Simulation summary

We ran vdW-DF-cx on KLaO6Sn2 in P4/mmm (uniaxial strain ε = +2.4% along [100]) (remark: doubtful) and found that its hole effective mass (harmonic mean over directions) is 1.797 m0. We ran PBEsol on Cs6OSe2 in P-3m1 (remark: doubtful) and found that its hole effective mass (harmonic mean over directions) is 1.331 m0.